* amorphous In-Ga oxide (In:Ga = 1:1), O atom (bonded to 3 In and 1 Ga; 2.75 Å from the defect) at interstitial H (charge -1; as H on metal; nearest metals Ga at 1.7 Å, Ga at 2.2 Å, In at 2.3 Å, In at 2.9 Å and Ga at 3.1 Å): HSE06 on r2SCAN geometries (remark: such values missed their lab check; a learned potential made the glass; usually not the lowest form at this charge; includes a lasting rearrangement of the glass) NQCC C_Q for ¹⁷O -2.81 MHz
* amorphous InGaZnO4 of low density (5.24 g/cm³), O atom (of a hydroxyl; neighbours Zn at 2.03 Å (which has 5 O), In at 2.14 Å (3 O); H at 0.977 Å; 0.98 Å from the defect) at interstitial H (charge -1; as a hydroxyl; nearest metals Zn at 2.5 Å, Ga at 2.5 Å, In at 2.6 Å, In at 2.7 Å and Zn at 3.0 Å): HSE06 on r2SCAN geometries (remark: such values missed their lab check; a learned potential made the glass; metals trap two of the electrons, and in HSE06 such forms are almost never as stable as charge +1; includes a lasting rearrangement of the glass) NQCC C_Q for ¹⁷O -6.12 MHz, η (EFG) 0.28
* a-InGaZnO (In:Ga:Zn = 2:1:1), O atom (of a hydroxyl; neighbours Zn at 1.97 Å (which has 4 O), In at 2.23 Å (6 O), In at 2.30 Å (5 O); H at 0.987 Å; 0.99 Å from the defect) at interstitial H (charge -1; as a hydroxyl; nearest metals Zn at 2.5 Å, Ga at 2.8 Å, In at 2.8 Å, In at 3.0 Å and In at 3.0 Å): HSE06 on r2SCAN geometries (remark: such values missed their lab check; a learned potential made the glass; it may ionize in a larger cell; metals trap two of the electrons, and in HSE06 such forms are almost never as stable as charge +1) NQCC C_Q for ¹⁷O -5.66 MHz, η (EFG) 0.09
* a-InGaZnO (In:Ga:Zn = 3:1:1), O atom (bonded to 4 In; 3.99 Å from the defect) at interstitial H (charge +1; as a hydroxyl; nearest metals In at 2.5 Å, In at 2.8 Å, In at 2.9 Å, In at 3.1 Å and In at 3.1 Å): r2SCAN (remark: such values missed their lab check; a learned potential made the glass) NQCC C_Q for ¹⁷O 2.16 MHz, η (EFG) 0.47
* a-InGaZnO (In:Ga:Zn = 1:3:2), O atom (bonded to 1 Ga and 2 Zn at 1.80 to 2.02 Å), defect-free, quenched sample 1: r2SCAN with semicore states (remark: such values missed their lab check; a learned potential made the glass) NQCC C_Q for ¹⁷O 4.58 MHz
* a-InGaZnO (In:Ga:Zn = 2:2:1), O atom (bonded to 2 Ga and 1 Zn at 1.81 to 1.99 Å), defect-free, quenched sample 8: HSE06 on r2SCAN geometries (remark: such values missed their lab check; a learned potential made the glass) NQCC C_Q for ¹⁷O 5.20 MHz
* a-InGaZnO (In:Ga:Zn = 1:2:1), O atom (bonded to 2 Ga and 1 Zn at 1.81 to 2.00 Å), defect-free, quenched sample 1: HSE06 on r2SCAN geometries (remark: such values missed their lab check; a learned potential made the glass) NQCC C_Q for ¹⁷O 6.23 MHz
* amorphous In-Ga-O with In:Ga = 1:5, O atom (bonded to 2 In and 1 Ga; 2.92 Å from the defect) at an O vacancy (charge 0; the missing O was bonded to 2 In and 2 Ga; nearest metals In at 2.0 Å, In at 2.0 Å, Ga at 2.1 Å, Ga at 2.5 Å and Ga at 3.1 Å): LAK on r2SCAN geometries (remark: such values missed their lab check; a learned potential made the glass) NQCC C_Q for ¹⁷O 4.75 MHz
* a-InGaZnO (In:Ga:Zn = 5:1:6), O atom (bonded to 1 In and 2 Zn; 3.73 Å from the defect) at interstitial H (charge -1; as a hydroxyl; nearest metals Zn at 2.4 Å, Zn at 2.5 Å, In at 2.5 Å, Zn at 2.5 Å and In at 2.9 Å): HSE06 on r2SCAN geometries (remark: such values missed their lab check; a learned potential made the glass; metals trap two of the electrons, and in HSE06 such forms are almost never as stable as charge +1; includes a lasting rearrangement of the glass) NQCC C_Q for ¹⁷O 4.50 MHz
* amorphous In-Ga-Zn oxide (In:Ga:Zn = 3:1:2), O atom (bonded to 2 In and 2 Zn; to 3 In and 1 Zn without the defect; 3.67 Å from the defect) at interstitial H (charge +1; as a hydroxyl; nearest metals Zn at 2.4 Å, In at 2.5 Å, Ga at 2.6 Å, Ga at 2.9 Å and In at 2.9 Å): r2SCAN (remark: such values missed their lab check; a learned potential made the glass; includes a lasting rearrangement of the glass) NQCC C_Q for ¹⁷O -2.45 MHz, η (EFG) 0.89
* amorphous In-Zn oxide (In:Zn = 2:1), O atom (bonded to 3 In; 2.96 Å from the defect) at an O vacancy (charge 0; the missing O was bonded to 3 In; nearest metals In at 1.7 Å, In at 1.8 Å, In at 2.8 Å, In at 3.3 Å and In at 3.7 Å): LAK on r2SCAN geometries (remark: such values missed their lab check; a learned potential made the glass) NQCC C_Q for ¹⁷O -5.18 MHz
* amorphous In-Ga-Zn oxide (In:Ga:Zn = 2:1:2), O atom (bonded to 2 In and 2 Ga at 1.96 to 2.34 Å), defect-free, quenched sample 4: LAK on r2SCAN geometries (remark: such values missed their lab check; a learned potential made the glass) NQCC C_Q for ¹⁷O 2.30 MHz